Task: estimate the PBE0-D3(BJ)//ωB97X-D3(BJ) result for the gas-phase proton-transfer reaction ScCl3 + N2H4 → Sc(NH2NH)Cl2 + HCl (remark: the same calculation in ωB97M-V missed its lab check on activation energies; the saddle lies below the separated products).
Answer: activation enthalpy at 298 K (from separated reactants, singlet path) -18.8 kJ/mol